We ran r2SCAN with HSE06 band edges on sulfur at the phosphorus position (SP) in MgP₂ (P4₃2₁2) (site 8b at 0.02 0.02 0.63) and found that its photoluminescence linewidth at 300 K for recombination of a valence-band hole with the defect in charge state 0 is 0.51 eV.
We ran hybrid DFT (HSE06) on interstitial Fe in tetragonal PbTiO3 (P4mm) (remark: further charges may be stable) and found that its zero-phonon line energy E_ZPL for capture of an electron by the defect with charge +3 is 1.76 eV, its E_rel (e⁻ capture at q = +3) is 0.77 eV, its mean energy of the phonons coupled to electron capture by a center of charge +3 is 72 meV, its lower bound on the Huang–Rhys factor S for electron capture in charge state +3 is 10.7, its classical electron capture barrier ΔEb (initial charge +3) is 0.32 eV and its emission peak energy for radiative electron capture in charge state +3 is 0.99 eV.
When the (001) surface of RbBiSiS4 (P21/c) (ending in Rb over S, from the bulk band edges) is calculated with hybrid DFT (HSE06), the valence band maximum below the vacuum level is 4.46 eV.
We ran hybrid DFT (HSE06) on the (10-1) surface of LuTa3O9 (P21/m) (ending in 2 O over Lu and O, from the bulk band edges) and found that its E_vac − E_CBM is 2.26 eV.
When a self-trapped hole (STH) in SSeZn₂ (P-4m2) is calculated with DFT (r2SCAN) (remark: no self-trapped carrier was found), the polaron binding energy is 0.00 eV.
When S₂Sc₃Si (Immm) is calculated with DFT (r2SCAN), the first-neighbor distance r(Sc–Si) is 2.64 Å and the first-neighbor distance r(Sc–S) is 2.65 Å.
We ran r2SCAN with HSE06 band edges on the oxygen self-interstitial (Oᵢ) in β-HfMo₂O₈ (C2/c) (in the growth that favours it most) and found that its E_form (EF at midgap) is 2.37 eV.
When a self-trapped hole (STH) in BaGeO₆Te (P312) is calculated with DFT (r2SCAN), the polaron binding energy is 0.95 eV, the level energy relative to the VBM (E − E_VBM) is 2.68 eV and the lattice distortion energy is 1.73 eV.